{"compound": "Cu2LaO4", "space_group": "C2/c, monoclinic", "method": "Boltzmann equation in the hybrid HSE06", "remark": "without scattering by spins, k-mesh untested", "lattice thermal conductivity anisotropy κ_max/κ_min at 300 K (HSE06)": 1.3, "smallest eigenvalue of the HSE06 κl tensor at 300 K [W m⁻¹ K⁻¹]": 10.04, "mean phonon thermal conductivity at 300 K from Boltzmann transport with the HSE06 hybrid functional [W m⁻¹ K⁻¹]": 11.41}